DFT results

r²SCAN run on PdPt₄Au₂ in Cmmm finished: spectral reflectance R(λ) at 450 nm = 65 %, spectral reflectance R(λ) at 550 nm = 69 %, spectral reflectance R(λ) at 633 nm = 73 %, spectral reflectance R(λ) at 650 nm = 73 %
r²SCAN run on Pt₂Zn₃ in Fdd2 finished: spectral reflectance R(λ) at 450 nm = 45 %, spectral reflectance R(λ) at 550 nm = 51 %, spectral reflectance R(λ) at 633 nm = 57 %, spectral reflectance R(λ) at 650 nm = 57 %
r²SCAN run on Sr₂Ga₂Sn₃ in C2/m finished: spectral reflectance R(λ) at 450 nm = 61 %, spectral reflectance R(λ) at 550 nm = 57 %, spectral reflectance R(λ) at 633 nm = 58 %, spectral reflectance R(λ) at 650 nm = 58 %
r²SCAN run on RbAmO₂ in P6₃/mmc finished: spectral reflectance R(λ) at 450 nm = 14 %, spectral reflectance R(λ) at 550 nm = 15 %, spectral reflectance R(λ) at 633 nm = 15 %, spectral reflectance R(λ) at 650 nm = 14 %